Q: What does PBE0 give for O4SnZr (I41/a, #88)?
A: The calculated band gap is 5.74 eV.

Task: estimate the MACE-MPA-0+D3(BJ) (machine-learned potential) result for MgZrTiO5 (Amm2).
Answer: volume 12.7 Å³/atom

Q: What does PBE0 give for ordered Sc0.5In0.5N (R-3m, #166) (+1.6% biaxial epitaxial strain on (0001), i.e. {111} referred to the cubic parent cell)?
A: The calculated widest gap near the Fermi level is 3.931 eV and the calculated gap between filled and empty levels is 3.931 eV.

Task: estimate the revPBE result for the ordered In0.75Al0.25P(0 1 0) surface (Cm, #8) (8.3 Å thick layer).
Answer: electron affinity 3.70 eV

Task: estimate the DFT-LDA result for the CoFe2Ni(1 1 0) surface (Pmmm, #47) (3.9 Å thick layer).
Answer: magnetic moment 1.86 μB/atom

Task: estimate the rVV10 result for the α-tantalum(0 0 1) surface (14.8 Å thick layer).
Answer: density of states within about 0.2 eV of the Fermi level 0.957 states/eV per atom

Q: What does DFT (PBE) give for beta-Sn3N4 (P63/m) (remark: doubtful: it includes the strain energy of another functional's geometry)?
A: The formation energy is 0.45 eV/atom.

Task: estimate the PBEsol+D3(BJ) result for a free-standing 2D crystal of ordered HfS1.5Se0.5 (Cm, #8) (1L nanosheet).
Answer: calculated band gap 0.64 eV

Task: estimate the HSE06@PBE result for the β-silver aluminate(0 1 0) surface (3.4 Å thick layer).
Answer: electron affinity 4.32 eV

Task: estimate the rigid-ion Morse (force field) result for BaO6SrTiZr (F-43m, #216).
Answer: volume 13.4 Å³/atom

Q: What does rSCAN give for an Al-for-Ge substitution (AlGe) in orthorhombic germanium monosulfide (25% Al substitution)?
A: The calculated gap between filled and empty levels is 0.000 eV.

Task: estimate the DFT (PBE) result for the (100) surface of Cd3SSe2 (Imm2) (4.3 Å film).
Answer: electron affinity 3.89 eV

Q: What does DFT (PBE) give for the titanium aluminide(10-10) surface (P-3m1, #164) (10.2 Å thick layer)?
A: The surface energy is 1.49 J/m2.

Task: estimate the Stillinger-Weber (force field) result for SSe2Te2Zn5 (R3m, #160).
Answer: volume 24.6 Å³/atom

Task: estimate the DFT (PBE) result for a S-for-N substitution (SN) (4-fold site) in AlBN2 (Pm, #6) (site fraction 1/16).
Answer: calculated widest gap near the Fermi level 1.533 eV and calculated gap between filled and empty levels 0.000 eV

Q: What does HSE06 hybrid DFT give for a Sb-for-Si substitution (SbSi) in ordered Si0.25Ge0.75C (P-43m, #215) (site fraction 1/4)?
A: The calculated widest gap near the Fermi level is 2.226 eV and the calculated gap between filled and empty levels is 0.000 eV.